Computed values

Compound & Space group & Case & Theory & Remark & Nuclear quadrupole coupling constant C_Q of ⁴⁷Ti [MHz] \\
\hline
rutile titanium dioxide & P4_2/mnm & Ti-site Y (YTi), charge 0, spin 1/2, about C1 symmetry, nucleus: Ti with 6 O at 1.83 to 2.11 Å, 2.11 Å from the atom with the most spin & PBEsol on HSE06 geometries & the sign means little, as η is near 1 & -18.8 \\